Simulation summary

* Ag (single atom) / free-standing pristine hexagonal SiO2 bilayer, where it lands: r²SCAN+rVV10 (remark: this method missed its lab check) distance from the sheet's mid-plane 4.10 Å